## Mn on S's site in free-standing monolayer 2H-WS2
dielectric-dependent range-separated hybrid r2SCAN results
remark: such values missed their lab check
(0/+) donor level above the valence band: 0.55 eV
(0/+) donor level below the conduction band: 2.38 eV
ε(+1/0) vs. vacuum: -5.88 eV
(-/0) acceptor level above the valence band: 2.51 eV
(-/0) acceptor level below the conduction band: 0.42 eV
ε(0/-1) vs. vacuum: -3.92 eV

## β-Si₃N₄ (No. 176), Ptᵢ, charge-state-specific ground-state geometry
DD-r2SCAN results
remark: not checked against measurements
(2-/0) transition level above the valence band: 4.77 eV
pressure coefficient of the (0/-2) transition level relative to the valence band maximum: 3 meV/GPa
shift per unit pressure of the (0/-2) trap depth measured from the conduction band edge, EC − ET: 11 meV/GPa

## B substitutional at the Te site of freestanding single-layer 2H-MoTe₂
rev-vdW-DF2 results
remark: such values missed their lab check
(0/+) donor level above the valence band: -0.10 eV
(0/+) donor level below the conduction band: 1.21 eV
ε(+1/0) vs. vacuum: -5.18 eV
(-/0) acceptor level above the valence band: 0.46 eV
(-/0) acceptor level below the conduction band: 0.65 eV
ε(0/-1) vs. vacuum: -4.62 eV

## monoclinic HfO2 (P21/c), W on Hf's site, in its lowest form at each charge
r²SCAN results
remark: not checked against measurements
(0/+) donor level above the valence band: 2.80 eV
pressure coefficient of the (+1/0) transition level relative to the valence band maximum: 14 meV/GPa
shift per unit pressure of the (+1/0) trap depth measured from the conduction band edge, EC − ET: -8 meV/GPa

## 4H-SiC, Oᵢ–As_Si complex, charge-state-specific ground-state geometry
DD-r2SCAN results
remark: not checked against measurements
(-/+) transition level above the valence band: 2.25 eV
pressure coefficient of the (+1/-1) transition level relative to the valence band maximum: 0 meV/GPa
shift per unit pressure of the (+1/-1) trap depth measured from the conduction band edge, EC − ET: 3 meV/GPa

## vacancy of Sb beside a vacancy of Sb in free-standing monolayer antimonene (buckled honeycomb)
r2SCAN+rVV10 results
remark: such values missed their lab check
(-/0) acceptor level above the valence band: 1.42 eV
(-/0) acceptor level below the conduction band: 0.08 eV
ε(0/-1) vs. vacuum: -3.65 eV

## B-Ta₂O₅, Agᵢ
HSE06 results
remark: a lower state may be missing; less sure for a partly filled d or f shell; a charge may not be stable; an unsure finite-size correction; the carriers may be the host's own; the host's gap is unsure; this method missed its lab check
(4+/5+) transition level above the valence band: 0.27 eV
(4+/5+) transition level below the conduction band: 4.49 eV

## Si, v_Si–v_Si complex, total spin moment of 1 μB in the -1 charge state and 0 μB in the -2 charge state
HSE06 results
remark: the spin is unsure; may be a broken-symmetry spin state
(2-/-) double acceptor level above the valence band: 0.96 eV
(2-/-) double acceptor level below the conduction band: 0.18 eV

## AlSb, Be_Al
DD-RSH-CAM + a hydrogenic model with r2SCAN's band mass results
remark: spin-orbit coupling matters here, and is left out; this method missed its lab check
(-/0) acceptor level above the valence band: 0.06 eV
(-/0) acceptor level below the conduction band: 1.74 eV

## N on S's site in free-standing monolayer MoS2 (2H) under 2% biaxial tension
r2SCAN+rVV10 results
remark: such values missed their lab check
(0/+) donor level above the valence band: -0.14 eV
(0/+) donor level below the conduction band: 1.43 eV
ε(+1/0) vs. vacuum: -6.15 eV
(-/0) acceptor level above the valence band: 0.79 eV
(-/0) acceptor level below the conduction band: 0.51 eV
ε(0/-1) vs. vacuum: -5.23 eV

## monoclinic ZrO2 (P21/c), Si on Zr's site, net spin 1 μB at charge +1 and 0 μB at charge 0, in a metastable form at charge +1
r²SCAN results
remark: this method missed its lab check
(0/+) donor level above the valence band: 0.05 eV
(0/+) donor level below the conduction band: 4.10 eV

## tetragonal BaTiO₃, Crᵢ
r2SCAN with HSE06 band edges results
remark: the perfect host is probably unstable at 0 K; a lower state may be missing; less sure for a partly filled d or f shell; the host's gap is unsure
(2+/3+) triple donor level above the valence band: 1.56 eV
(2+/3+) triple donor level below the conduction band: 1.75 eV

## Sc_ad on free-standing ML 2H-WSe₂
r2SCAN+rVV10 + SOC results
remark: such values missed their lab check
(+/2+) double donor level above the valence band: -0.34 eV
(+/2+) double donor level below the conduction band: 1.75 eV
ε(+2/+1) vs. vacuum: -5.43 eV

## Ga-site Se in free-standing GaSe single layer
r2SCAN+rVV10 results
remark: such values missed their lab check
(2-/-) double acceptor level above the valence band: 2.57 eV
(2-/-) double acceptor level below the conduction band: 0.02 eV
ε(-1/-2) vs. vacuum: -3.52 eV

## Hf on Mo's site in free-standing monolayer 2H-MoSe2
rev-vdW-DF2 results
remark: such values missed their lab check
(0/+) donor level above the valence band: -0.19 eV
(0/+) donor level below the conduction band: 1.68 eV
ε(+1/0) vs. vacuum: -5.72 eV
(-/0) acceptor level above the valence band: 0.53 eV
(-/0) acceptor level below the conduction band: 0.96 eV
ε(0/-1) vs. vacuum: -5.00 eV

## anatase (TiO₂), Moᵢ
DD-RSH-CAM results
remark: a lower state may be missing; less sure for a partly filled d or f shell; this method missed its lab check
(4+/5+) transition level above the valence band: 3.00 eV
(4+/5+) transition level below the conduction band: 1.66 eV